When an ordered monolayer of the silanetriol C12H12O3Si (O-H* + R-Si(OH)3 → O-Si(OH)2R* + H2O, R = biphenyl-4-yl) on 4H-SiC(0001), with one OH on each top Si atom is calculated with rev-vdW-DF2 (remark: not checked against measurements; on the hexagonally stacked one of this polytype's two terraces; the silanes aren't cross-linked; a small difference, which magnifies errors), the reaction energy per added molecule (on going from 3.49 to 4.07 per nm², negative if favourable) is 0.6 eV. We ran rev-vdW-DF2 on an ordered monolayer of the carboxylic acid C7H6O2 (R-COOH → RCOO* + ½ H2, R = phenyl) on bare Rh(111) (remark: not checked against measurements; a small difference, which magnifies errors) and found that its reaction energy per added molecule (on going from 3.22 to 4.02 per nm², negative if favourable) is -1.6 eV and its reaction energy per added molecule (on going from 4.02 to 4.60 per nm², negative if favourable) is -1.0 eV. We ran rev-vdW-DF2 on an ordered monolayer of the thiol C18H38S (R-SH → RS* + ½ H2, R = octadecyl) on bare TiC(100) (remark: not checked against measurements; a small difference, which magnifies errors) and found that its reaction energy per added molecule (on going from 3.57 to 4.29 per nm², negative if favourable) is -0.9 eV and its reaction energy per added molecule (on going from 4.29 to 5.36 per nm², negative if favourable) is -1.8 eV. When an ordered monolayer of the amine C6H7N (R-NH2 → RNH2*, R = phenyl) on bare Mo(110) is calculated with r2SCAN+rVV10 on rev-vdW-DF2 geometries (remark: not checked against measurements; a small difference, which magnifies errors; at one density or more, a ring has leant over, and binds through its carbons), the reaction energy per added molecule (on going from 3.58 to 4.09 per nm², negative if favourable) is 0.3 eV. We ran optB88-vdW on rev-vdW-DF2 geometries on an ordered monolayer of the thiol C11H24OS (R-SH → RS* + H*, R = 11-hydroxyundecyl, H* on a surface anion) on bare rutile TiO2(110) (remark: not checked against measurements; sensitive to the slab's thickness; a small difference, which magnifies errors; at one density or more, protons moved, so the layer isn't quite the equation's product) and found that its reaction energy per added molecule (on going from 2.61 to 3.49 per nm², negative if favourable) is -2.5 eV. When an ordered monolayer of the thiol C6HF5S (R-SH → RS* + ½ H2, R = pentafluorophenyl) on unmodified RuAl (110) surface is calculated with r2SCAN+rVV10 on rev-vdW-DF2 geometries (remark: not checked against measurements; r2SCAN+rVV10's magnetism here may be an artefact; a small difference, which magnifies errors; at one density or more, a packing with broken molecules is lower, so the layer may not last), the reaction energy per added molecule (on going from 2.66 to 3.19 per nm², negative if favourable) is -2.3 eV and the reaction energy per added molecule (on going from 3.19 to 3.99 per nm², negative if favourable) is -2.4 eV. We ran BEEF-vdW on rev-vdW-DF2 geometries on an ordered monolayer of the carboxylic acid C7H5F9O2 (R-COOH → RCOO* + ½ H2, R = 1H,1H,2H,2H-perfluorohexyl) on Ag(111) (clean surface) (remark: not checked against measurements; a small difference, which magnifies errors) and found that its reaction energy per added molecule (on going from 2.32 to 2.78 per nm², negative if favourable) is -1.0 eV and its reaction energy per added molecule (on going from 2.78 to 3.47 per nm², negative if favourable) is -0.7 eV. When an ordered monolayer of the carboxylic acid C12H24O2 (R-COOH → RCOO* + ½ H2, R = undecyl) on Al(111) (clean surface) is calculated with BEEF-vdW on rev-vdW-DF2 geometries (remark: not checked against measurements; a thicker slab binds a little more weakly; a small difference, which magnifies errors), the reaction energy per added molecule (on going from 3.63 to 4.15 per nm², negative if favourable) is -1.9 eV and the reaction energy per added molecule (on going from 4.15 to 4.84 per nm², negative if favourable) is -1.9 eV. When an ordered monolayer of the carboxylic acid C13H26O2 (R-COOH → RCOO* + ½ H2, R = dodecyl) on bare CoSi2(111), ending in a Si-Co-Si trilayer is calculated with optB88-vdW on rev-vdW-DF2 geometries (remark: not checked against measurements; a small difference, which magnifies errors; at one density or more, includes a rearrangement of the surface), the reaction energy per added molecule (on going from 4.10 to 5.47 per nm², negative if favourable) is 1.2 eV. When an ordered monolayer of the sulfonic acid C12H26O3S (R-SO3H → RSO3* + ½ H2, R = dodecyl) on bare Ta(110) is calculated with BEEF-vdW on rev-vdW-DF2 geometries (remark: not checked against measurements; a small difference, which magnifies errors), the reaction energy per added molecule (on going from 3.72 to 4.35 per nm², negative if favourable) is -3.1 eV and the reaction energy per added molecule (on going from 4.35 to 5.21 per nm², negative if favourable) is -1.2 eV. We ran r2SCAN+rVV10 on rev-vdW-DF2 geometries on an ordered monolayer of the sulfonic acid C18H38O3S (R-SO3H → RSO3* + H*, R = octadecyl, H* on a surface anion) on adsorbate-free β-phase Ga2O3(010) (remark: not checked against measurements; the uncoated surface has a lower, rebuilt form; a small difference, which magnifies errors) and found that its reaction energy per added molecule (on going from 1.46 to 2.91 per nm², negative if favourable) is -4.2 eV and its reaction energy per added molecule (on going from 2.91 to 4.37 per nm², negative if favourable) is -4.1 eV. We ran optB88-vdW on rev-vdW-DF2 geometries on an ordered monolayer of the phosphonic acid C11H25O3P (R-PO(OH)2 → RPO3H* + ½ H2, R = undecyl) on Ni(111) (clean surface) (remark: not checked against measurements; a small difference, which magnifies errors) and found that its reaction energy per added molecule (on going from 3.21 to 3.85 per nm², negative if favourable) is -2.5 eV and its reaction energy per added molecule (on going from 3.85 to 4.81 per nm², negative if favourable) is -3.3 eV. We ran BEEF-vdW on rev-vdW-DF2 geometries on an ordered monolayer of the phosphonic acid C8H19O3P (R-PO(OH)2 → RPO3H* + H*, R = octyl, H* on a surface anion) on clean rutile GeO2(110) slab (remark: not checked against measurements; sensitive to the slab's thickness; a small difference, which magnifies errors; at one density or more, not every molecule is bonded to the surface; at one density or more, a proton has passed between the heads, so the equation gives their average form) and found that its reaction energy per added molecule (on going from 3.74 to 4.20 per nm², negative if favourable) is -2.8 eV. When an ordered monolayer of the aminosilane C12H29NSi (O-H* + R-SiMe2(NMe2) → O-SiMe2R* + HNMe2, R = octyl) on hydroxylated wurtzite ZnO(0001), with 5.6 bridging OH per nm² is calculated with rev-vdW-DF2 (remark: not checked against measurements; the polar slab has an unscreened field; a small difference, which magnifies errors), the reaction energy per added molecule (on going from 2.22 to 2.77 per nm², negative if favourable) is -1.3 eV. When an ordered monolayer of the alcohol C8H18O (R-OH → RO* + ½ H2, R = octyl) on bare Ir(111) is calculated with optB88-vdW on rev-vdW-DF2 geometries (remark: not checked against measurements; a thicker slab probably binds a little more strongly; a small difference, which magnifies errors), the reaction energy per added molecule (on going from 3.93 to 4.49 per nm², negative if favourable) is -0.6 eV and the reaction energy per added molecule (on going from 4.49 to 5.24 per nm², negative if favourable) is -0.8 eV. We ran BEEF-vdW on rev-vdW-DF2 geometries on an ordered monolayer of the thiol C2H6S (R-SH → RS* + H*, R = ethyl, H* on a surface anion) on unmodified AlN (10-10) surface (remark: not checked against measurements; a small difference, which magnifies errors) and found that its reaction energy per added molecule (on going from 2.59 to 3.24 per nm², negative if favourable) is -3.0 eV and its reaction energy per added molecule (on going from 3.24 to 4.32 per nm², negative if favourable) is -2.5 eV. We ran r2SCAN+rVV10 on rev-vdW-DF2 geometries on an ordered monolayer of the carboxylic acid C12H25NO2 (R-COOH → RCOO* + H*, R = 11-aminoundecyl, H* on a surface anion) on bare α-Al2O3(0001) (remark: not checked against measurements; a small difference, which magnifies errors) and found that its reaction energy per added molecule (on going from 2.56 to 3.41 per nm², negative if favourable) is -4.0 eV and its reaction energy per added molecule (on going from 3.41 to 5.11 per nm², negative if favourable) is -3.0 eV. When an ordered monolayer of the amine C4H11N (R-NH2 → RNH2*, R = butyl) on bare hexagonal La2O3(0001) is calculated with optB88-vdW on rev-vdW-DF2 geometries (remark: not checked against measurements; a small difference, which magnifies errors), the reaction energy per added molecule (on going from 2.99 to 3.74 per nm², negative if favourable) is -1.1 eV and the reaction energy per added molecule (on going from 3.74 to 4.99 per nm², negative if favourable) is -0.4 eV. When an ordered monolayer of the carboxylic acid C3H6O2 (R-COOH → RCOO* + ½ H2, R = ethyl) on W(110) (clean surface) is calculated with BEEF-vdW on rev-vdW-DF2 geometries (remark: not checked against measurements; a small difference, which magnifies errors; at one density or more, a carboxylate has bent over, and binds through its carbon too), the reaction energy per added molecule (on going from 3.54 to 4.04 per nm², negative if favourable) is -2.9 eV. We ran optB88-vdW on rev-vdW-DF2 geometries on an ordered monolayer of the alkene C12H7F17 (C-H* + R-CH=CH2 → C-CH2CH2R*, R = 1H,1H,2H,2H-perfluorodecyl) on diamond(111) fully terminated by H, one H per top-layer C atom (remark: not checked against measurements; a small difference, which magnifies errors) and found that its reaction energy per added molecule (on going from 2.61 to 3.04 per nm², negative if favourable) is -3.2 eV and its reaction energy per added molecule (on going from 3.04 to 3.65 per nm², negative if favourable) is -0.8 eV.